Computed values

| crystal | symmetry | functional | volume per atom [Å³ per atom] |
|---|---|---|---|
| Rb2NbF4 | Fmmm, No. 69 | r2SCAN | 18.4 |
| Y2HfO5 | Cmcm, No. 63 | r2SCAN | 15.5 |